With r2SCAN, we obtain for HgMg₄S₅ (I-4) a CBM effective mass of 0.32 mₑ.
Calculations on RaCaScPO₆ (F-43m) (on the lattice of RaCaScSbO6) with LAK (remark: doubtful) yield a CBM effective mass of 0.71 mₑ.
Calculations on K₂GeBr₆ (I4/m) with PBEsol+D3 yield a CBM effective mass of 0.47 mₑ.
With PBEsol, we obtain for Na₂AlH₅ (P4/mmm) (+1.2% biaxial strain in the (110) plane) a CBM effective mass of 0.43 mₑ.